Calculated properties

We ran r2SCAN+rVV10 on Ru(0001) with adsorbed WCl$_{5}$ and no other surface species or termination layer (coverage 0.99 per nm², reacted: split into WCl3 (on Ru) and 2 × Cl (on Ru), 2 W-Cl bonds opened) (remark: this method missed its lab check; other products may be lower) and found that its ΔE$_{ads}$, reactive, from the gas phase (exothermic < 0) is -6.01 eV.
We ran transition-state theory on r2SCAN+rVV10 on the reaction [C2H3O2]H* + Hf(NMe2)4 → [C2H3O2]Hf(NMe2)3* + HNMe2 (Hf(NMe2)4 = tetrakis(dimethylamido)hafnium) at a full inhibitor layer of acetic acid (bound by AcOH + OH* → C2H3O2* + H2O; 3.9 per nm²) on amorphous Ta$_{2}$O$_{5}$ with 4.7 OH per 100 Å² of surface (1.27 nm² cell, gas at 10 Pa) (remark: not checked against measurements; an upper limit; one patch of a glass that a learned potential made; the slab has a lower form; with estimated vibrations) and found that its log10 of the net rate per site in s⁻¹ at 150 °C, ignoring competing reactions is 4.1, its log10 of the net rate per site in s⁻¹ at 250 °C, ignoring competing reactions is 4.1 and its log10 of the net rate per site in s⁻¹ at 350 °C, ignoring competing reactions is 4.0.
When the gas-phase reaction AlCl → Al + Cl is calculated with a collision-limit estimate on CCSD(T)//PBE0-D3(BJ) (remark: not checked against measurements), the common logarithm of an upper bound on the high-pressure-limit rate constant in s⁻¹ at 200 °C is -39.5, the common logarithm of an upper bound on the high-pressure-limit rate constant in s⁻¹ at 300 °C is -30.0 and the common logarithm of an upper bound on the high-pressure-limit rate constant in s⁻¹ at 400 °C is -23.2.
We ran r²SCAN on a Ga atom (bonded to 4 O; 3.73 Å from the defect) at an O vacancy holding one H (charge +1; as H on metal; the missing O was bonded to 2 In, 1 Ga and 1 Zn; nearest metals Ga at 1.7 Å, In at 2.4 Å, Zn at 2.6 Å, In at 2.8 Å and Zn at 3.2 Å) in non-crystalline InGaZnO$_{4}$ (remark: such values missed their lab check; a learned potential made the glass) and found that its ⁷¹Ga C_Q is 23.5 MHz and its η$_{Q}$ is 0.33.
We ran ωB97X-D3(BJ) on gaseous MnMe(CO) (name: carbonyl(methyl)manganese) (remark: a structure keeps a stray imaginary mode) and found that its zero-point energy correction is 1.102 eV and its maximum harmonic vibrational wavenumber is 3099 cm-1.
We ran transition-state theory on r2SCAN+rVV10 on the reaction HfCp2Me2 → Hf(C5H5)2Me* + Me* (HfCp2Me2 = bis(cyclopentadienyl)dimethylhafnium) on amorphous Al$_{2}$O$_{3}$ with 7.2 OH per 100 Å² of surface (1.11 nm² cell, gas at 10 Pa) (remark: this method missed its lab check on sticking probabilities; includes a surface proton's move; one patch of a glass that a learned potential made; other bonds change too; the slab has a lower form; with estimated vibrations) and found that its log10 of the first-order pre-exponential factor for reaction of the adsorbed species in s⁻¹ at 250 °C is 13.0 and its log10 of the forward rate constant from the adsorbed state (s⁻¹) at 250 °C is 2.3.
We ran RPBE on rescaled rev-vdW-DF2 geometries on Nb in place of one Si atom 4.4 Å below the Co/Si-terminated CoSi(100) surface (remark: the same calculation in rev-vdW-DF2 missed its lab check on pure metals; the clean slab may be magnetic) and found that its reaction energy ΔE for host + Nb(s) → Nb-substituted host + Si(s) is 1.35 eV.
We ran transition-state theory on r2SCAN+rVV10 on the reaction O-H* + Ru(EtCp)2 → O-Ru(EtCp)* + EtCpH (Ru(EtCp)2 = bis(ethylcyclopentadienyl)ruthenium) at a full inhibitor layer of butanethiol (bound by BuSH + OH* → C4H9S* + H2O; 3.3 per nm²) on amorphous HfO$_{2}$ with 6.7 OH per 100 Å² of surface (1.19 nm² cell, gas at 10 Pa) (remark: not checked against measurements; from a constrained structure, not a true saddle; one patch of a glass that a learned potential made; with estimated vibrations) and found that its k$_{B}$ T² d ln k/dT for the reaction from the adsorbed state at 250 °C is 1.66 eV, its log10 of the first-order pre-exponential factor for reaction of the adsorbed species in s⁻¹ at 250 °C is 12.5, its log10 of the forward rate constant from the adsorbed state (s⁻¹) at 250 °C is -3.6, its lg(k$_{rev}$/s⁻¹), T = 250 °C is 9.7 and its log10 of the reactive sticking coefficient at 250 °C is -15.1.
When HfCl4 adsorbed on a full inhibitor layer of (dimethylamino)dimethyl(octyl)silane (bound by SiMe2(nOct)(NMe2) → SiC12H28N* + ½ H2; 1.3 per nm²) on bare copper(111) (1.48 nm² cell, gas at 10 Pa) is calculated with transition-state theory on r2SCAN+rVV10 (remark: not checked against measurements; with estimated vibrations), the log10 of the fractional coverage of physisorbed or chemisorbed intact molecules in equilibrium with the gas at 250 °C, not counting reactions is -9.3.
When wurtzite AlN co-doped with Ga (16.7% of cation sites) and Lu (16.7% of cation sites) (stress-free, one quasi-random Al32Ga8Lu8N48 cell) is calculated with r2SCAN+rVV10, the c-axis longitudinal speed of sound under open-circuit conditions is 7.84 km s⁻¹.
We ran r²SCAN on Y+W co-substituted Hf$_{0.5}$Zr$_{0.5}$O$_{2}$ with the tetragonal P42/nmc structure (cation-site fractions: 12.5% Y, 6.25% W) (stress-free, one quasi-random Hf13Zr13Y4W2O64 cell) (remark: not checked against measurements; the tetragonal cell is distorted, and is tetragonal only on average) and found that its average high-frequency dielectric constant ε$_{∞}$ is 4.82.
We ran r2SCAN+rVV10 on P21/c HfO$_{2}$ with 6.25% of the cations replaced by Gd and 6.25% by Ta (stress-free, one quasi-random Hf28Gd2Ta2O64 cell) (remark: not checked against measurements) and found that its arithmetic mean of the Voigt and Reuss bulk moduli is 178 GPa and its Hill average of the shear modulus, μ$_{H}$ is 99 GPa.
When Si–N bond cleavage in Si(OH)$_{3}$-N(CH$_{3}$)$_{2}$ (a cluster model of SiCN) by H$_{3}$PO$_{4}$ in aqueous solution (3 further explicit waters, etchant at 1 mol/L, associative path) is calculated with ωB97M-V/C-PCM//B3LYP-D4 (remark: this method missed its lab check), the reactant-complex free energy at 25 °C, referenced to the free reactants is -28.8 kJ/mol, the Gibbs free energy of the first transition state (Si-O bond formation) relative to the separated reactants at 25 °C is -16.5 kJ/mol, the relative Gibbs energy of the intermediate adduct (25 °C, separated reactants taken as zero) is -44.8 kJ/mol, the free energy of the second transition state (Si–N bond breaking) relative to the isolated reactants at 25 °C is -19.1 kJ/mol and the ΔG$_{PC}$ relative to isolated reactants (T = 25 °C) is -103.2 kJ/mol.
We ran scalar-relativistic r2SCAN on an isolated pair of neutral Si and Xe atoms (lowest electronic state found, relative to the separate atoms) (remark: not checked against measurements) and found that its two-body interaction energy at 0.6 Å separation is 840.4 eV, its two-body interaction energy at 0.7 Å separation is 514.0 eV, its two-body interaction energy at 0.8 Å separation is 322.4 eV, its two-body interaction energy at 0.9 Å separation is 212.0 eV, its two-body interaction energy at 1 Å separation is 145.3 eV and its two-body interaction energy at 1.1 Å separation is 102.3 eV.
When the Si_Al + H_i defect complex in aluminum in No. 225 (108-site supercell, 1.91 Å apart, sharing no host neighbours, H beside 3 Al) is calculated with r²SCAN (remark: not checked against measurements), the binding energy of the complex (positive if association is favoured) is -0.063 eV.
When the etch step (*O)3Si(OH) + HF(g) + HF(g) → (*O)2SiF(OH) + *OH + HF(g) (HF breaking the Si-O back bond, with a second HF as the proton's relay) on α-cristobalite SiO$_{2}$(101) with 4.9 Q3 silanols per nm² (1.63 nm² cell) is calculated with RPBE//r2SCAN+rVV10 (remark: not checked against measurements), the initial-state coadsorption energy E$_{coads}$ for both molecules (negative values indicate binding) is -0.78 eV, the E$_{rxn}$, isolated reactants to isolated products is 0.64 eV, the lowest reaction energy found among the sites, separated reactants to separated products is -0.09 eV and the reaction energy from the separated reactants to the adsorbed products, before desorption is 0.34 eV.